tetragonal Sc5RhPd4 (P4/mmm, no. 123) was studied in DFT (r2SCAN), where its electronic density of states near the Fermi level (within about 0.2 eV) equals 0.561 states/eV per atom.
Within TASK, trigonal HfTa2S2Se4 (P3m1, no. 156) (under biaxial strain of +4.5% in the (0001) plane) is found to have an electronic density of states near the Fermi level (within about 0.2 eV) of 0.591 states/eV per atom.
orthorhombic RbGeCl3 (Pmn21, no. 31) was studied in PET-MAD-S 1.6 (machine-learned potential) (remark: without LO-TO splitting), where its highest optical phonon frequency at Γ equals 294 1/cm.
monoclinic Ag7AuCd2Sb (Cm, no. 8) was studied in DFT (r2SCAN), where its mean distance between the cadmium site and the 12 closest atoms equals 2.967 Å.
Within DFT (PBEsol), trigonal Mg5ZnS4Te2 (P3m1, no. 156) is found to have an E_form of -1.05 eV/atom.
cubic ordered Hf0.75Zr0.25N (Pm-3m, no. 221) was studied in DFT (r2SCAN), where its theoretical density equals 12.19 g/cc, its ⟨d_NN⟩ equals 2.265 Å, its unit-cell edge length a equals 4.530 Å and its mean distance between the hafnium site and the 6 closest atoms equals 2.265 Å.
tetragonal Ag3Be2F7 (I4/mmm, no. 139) (pressure: 16 GPa) was studied in DFT (r2SCAN), where its unit-cell edge length a equals 3.442 Å, its length of lattice vector c equals 19.07 Å, its theoretical density equals 6.976 g/cc, its ⟨d_NN⟩ equals 1.879 Å and its mean distance between the beryllium site and the 6 closest atoms equals 1.733 Å.
Ga3PAsSb (P3m1) (-1% uniaxial strain along [0001]) was studied in DFT (r2SCAN), where its mean transverse normal strain equals 0.183 %.